Calculated properties

At the LAK + Landauer transport level, P at the Σ11 [1-10] symmetric tilt grain boundary with (113) boundary plane in fcc Cu (substituted for Cu, areal solute concentration 1.18 atoms/nm²) (remark: the same calculation in r2SCAN missed its lab check on pure metals' clean boundaries; may not be converged) shows a ΔγGB (specific resistance change from the clean GB) of 0.125 fΩ m², a specific resistance of 0.192 fΩ m², an electron reflection coefficient R (mean) of 17.8 % and a conductance per area from the Landauer formula of 0.9303 ×10¹⁵ S/m².
At the PBEsol + Landauer transport level, the symmetric [1-10] tilt boundary Σ19 (116) with Ni solute in its core in body-centred cubic Mo (substituted for Mo, areal solute concentration 3.27 atoms/nm²) (remark: the same calculation in r2SCAN missed its lab check on pure metals' clean boundaries; may not be converged) shows a ΔγGB (specific resistance change from the clean GB) of -0.107 fΩ m², a specific resistance of 0.712 fΩ m², an electron reflection coefficient R (mean) of 47.6 % and a conductance per area from the Landauer formula of 0.6678 ×10¹⁵ S/m².